First-principles data

CoCuInSb [Pmn2_1]; PET-OMat-S (machine-learned potential); shear modulus (Hill average) 38.12 GPa; Young's modulus (Hill average) 101.1 GPa; highest zone-centre vibration of the computed cell 215.3 cm⁻¹; Poisson's ratio (Hill average) 0.326; longitudinal speed of sound in a polycrystal 4.122 km/s; transverse speed of sound in a polycrystal 2.093 km/s
Mg2Al3GaO8 [R-3m]; HSE06; shear modulus (Hill average) 101.8 GPa; Young's modulus (Hill average) 261.0 GPa; energy of mixing from MgAl2O4 and MgGa2O4 in the Fd-3m structure 5.796 meV/atom; Poisson's ratio (Hill average) 0.282; longitudinal speed of sound in a polycrystal 9.131 km/s; transverse speed of sound in a polycrystal 5.033 km/s
CuTa2O6 [P-1]; PBEsol (remark: not the ground state); shear modulus (Hill average) 54.54 GPa; Young's modulus (Hill average) 139.9 GPa; largest spin moment on one atom 0.620 μB; Poisson's ratio (Hill average) 0.282; longitudinal speed of sound in a polycrystal 4.817 km/s; transverse speed of sound in a polycrystal 2.652 km/s
Sc3Cu2Zn [P4/mmm]; PET-OMat-S (machine-learned potential); shear modulus (Hill average) 39.49 GPa; Young's modulus (Hill average) 101.6 GPa; elastic constant C11 117.2 GPa; elastic constant C12 61.63 GPa; elastic constant C13 62.07 GPa; elastic constant C33 109.6 GPa